With r2SCAN+rVV10, we obtain for the reaction NH2* + MeOH → OMe* + NH3 (surface group's replacement) on NH2/H-terminated GaN(10-10) (one NH2 per surface Ga, one H per surface N) (0.99 nm² cell) an equilibrium length of the product's newly created Ga-O bond of 1.85 angstrom.
Calculations on the reaction Ge-O-H* + GaMe3 → Ge-O-GaMe2* + CH4 (next cycle's ligand exchange; following O-H* + GeCl4 → O-GeCl3* + HCl and then O-GeCl3* + H2O → O-GeCl2(OH)* + HCl and then O-GeCl2(OH)* + H2O → O-GeCl(OH)2* + HCl and then O-GeCl(OH)2* + H2O → O-Ge(OH)3* + HCl; the grafted Ge is bonded to one O of the surface) on α-cristobalite SiO2(101) with 4.9 single silanols per nm² (1.63 nm² cell) with r2SCAN+rVV10 yield an equilibrium length of the product's newly created Ga-O bond of 1.82 angstrom.